Computed values

[RPBE ΔSCF on r2SCAN+rVV10 geometries] Ru(0001), with a quarter layer of O in hcp hollows (2×2), Cr atom (bonded to 6 C, and to 3 Ru of the surface) of intact adsorbed Cr(CO)6, coverage 0.99 per nm² (remark: its lab check passed, but had no case like this; its calibration, in a metal, may not carry over; at best metastable, as a reacted form is lower; less sure for a transition metal in a compound): Cr 2p3/2 core-level binding energy relative to EF (calibrated against one experimental peak) = 574.52 eV